DFT results

r2SCAN run on SiC (P63mc), B on C's site at the C core of the basal 30° Shockley partial, 4H polytype, Burgers vector 1/3⟨1-100⟩, line along ⟨11-20⟩, glide plane (0001), core structure: glide set, with its core atoms paired along the line, one defect per 12.3 Å of line finished: distance between B and its closest neighboring atom at the core, charge -1 = 1.79 Å, q_Löwdin(B) at the dislocation core, defect charge q = -1 = -0.78 e, core-centre distance of the minimum-energy site, charge -1 = 0.5 Å, percentage excess in Voronoi volume, in the pristine core, at its preferred site in charge state -1 = -4.3 %